DFT results

At the r2SCAN molecular dynamics level, the recoil ejection of NH2 from the surface of amorphous Si2N2O with 1.7 NH2, 3.4 OH and 3.4 NH per nm² (kick along the outward normal to the group NH2 as a whole, which has 1 N-Si bond to the surface and whose N lies 0.66 Å below the highest atom, 1.18 nm² cell at 0 K, one trajectory after a recoil of 5.7 eV) (remark: a learned potential made the glass) shows a surface-normal KE of NH2 at 6.81 fs of 3.92 eV, a surface-normal KE of NH2 at 15.41 fs of 1.88 eV, a surface-normal KE of NH2 at 28.91 fs of 0.70 eV and a surface-normal KE of NH2 at 49.91 fs of 0.36 eV.